Computed values

Crystal  System  Theory  Remark  TS Bader partial charge on the reacting Sn atom [e]  TS Bader partial charge on the reacting O atom [e]  TS Bader partial charge on the reacting C atom [e]  TS Bader partial charge on the reacting F atom [e]
SnO2 (rutile, P4₂/mnm, clean (110) surface)  ligand transfer O* + COF2 → O-COF* + F*, which hands F to a top Sn atom (originally bonded to 5 O), lateral cell area of 1.29 nm²  r²SCAN+rVV10  sensitive to the slab's thickness; the saddle covers only a later part of the step  2.56  -1.24  2.35  -0.65